(Sr, W) co-doped monoclinic HfO2 (P21/c) with 6.25% Sr and 6.25% W on the cation sites, fully relaxed, single Hf28Sr2W2O64 SQS | DFT (r2SCAN) (remark: not checked against measurements) | ΔE relative to the polar Pca2_1 phase: -40.1 meV per formula unit
Sc/Cl co-doped o-ZrO2 (nonpolar Pbcn, Sc on 6.25% of cation sites, Cl on 3.12% of anion sites), fully relaxed, single Zr30Sc2O62Cl2 SQS | r2SCAN+rVV10 (remark: not checked against measurements) | ΔE relative to the polar Pca2_1 phase: 73.0 meV per formula unit
antipolar Pbca-HfO2 with 9.38% of the host cations replaced by yttrium and 9.38% by vanadium, fully relaxed, single Hf26Y3V3O64 SQS | DFT-LDA (remark: not checked against measurements) | ΔE relative to the polar Pca2_1 phase: -1.4 meV per formula unit
(Ca, Nb) co-doped monoclinic HfO2 (P21/c) with 3.12% Ca and 6.25% Nb on the cation sites, fully relaxed, single Hf29Nb2CaO64 SQS | HSE06 on r2SCAN+rVV10 geometries (remark: not checked against measurements) | ΔE relative to the polar Pca2_1 phase: -65.2 meV per formula unit
antipolar Pbca-HfO2 with 6.25% of the host cations replaced by magnesium and 6.25% by tungsten, fully relaxed, single Hf28Mg2W2O64 SQS | HSE06 on r2SCAN+rVV10 geometries (remark: not checked against measurements) | ΔE relative to the polar Pca2_1 phase: -5.0 meV per formula unit
antipolar orthorhombic (Pbca) HfO2 with S on 3.12% of the anion sites, stress-free, Hf32O62S2 cell | HSE06 on r2SCAN+rVV10 geometries (remark: not checked against measurements) | ΔE relative to the polar Pca2_1 phase: -21.9 meV per formula unit
ZrO2:Al (monoclinic P21/c, 12.5 cat.% Al, compensating V_O at 3.12% of O sites, dopants sequentially filling adjacent cation planes ⊥ polar-phase c axis), Zr28Al4O62 supercell, zero stress | DFT (r2SCAN) (remark: not checked against measurements; the polar phase is strongly distorted; the monoclinic phase is strongly distorted) | ΔE relative to the polar Pca2_1 phase: -28.7 meV per formula unit
barium and molybdenum co-doped tetragonal-phase HfO2 (P42/nmc), at 6.25% and 6.25% of cation sites, respectively, fully relaxed, single Hf28Ba2Mo2O64 SQS | DFT-LDA (remark: the same calculation in r2SCAN+rVV10 missed its lab check; the tetragonal cell is distorted, and is tetragonal only on average) | ΔE relative to the polar Pca2_1 phase: -13.8 meV per formula unit
Hf0.5Zr0.5O2:Ag (6.25 cat%) in the monoclinic P21/c phase with compensating V_O on 4.69% of sites, fully relaxed, single Hf15Zr15Ag2O61 SQS | r2SCAN+rVV10 (remark: not checked against measurements) | ΔE relative to the polar Pca2_1 phase: -29.2 meV per formula unit
monoclinic (P21/c) HfO2 with Al on 6.25% of the cation sites and V on 6.25% of the cation sites, stress-free, one quasi-random Hf28Al2V2O64 cell | DFT-LDA (remark: not checked against measurements) | ΔE relative to the polar Pca2_1 phase: -43.8 meV per formula unit
monoclinic (P21/c) HfO2 with Ga on 9.38% of the cation sites and V on 9.38% of the cation sites, stress-free, one quasi-random Hf26Ga3V3O64 cell | HSE06 on r2SCAN+rVV10 geometries (remark: not checked against measurements) | ΔE relative to the polar Pca2_1 phase: -61.5 meV per formula unit
antipolar orthorhombic (Pbca) HfO2 with Y on 6.25% of the cation sites, Gd on 6.25% of the cation sites and compensating vacancies on 3.12% of the O sites, stress-free, one quasi-random Hf28Y2Gd2O62 cell | r2SCAN+rVV10 (remark: not checked against measurements) | ΔE relative to the polar Pca2_1 phase: -7.2 meV per formula unit